Simulation summary

Crystal	Space group	Functional	Remark	Magnetic moment [μB/atom]
tetragonal Ni3PdIr3Fe7	P4mm	HISS	doubtful: the run may have ended in a false, metastable or unconverged electronic or spin state	1.98
rhombohedral TiMnSc2O6	R3	HSE06	-	0.50
orthorhombic BiMn2Sb3	Fmm2	r²SCAN	-	1.17
Y2CoIr2Au	C2/m	LDA	-	0.24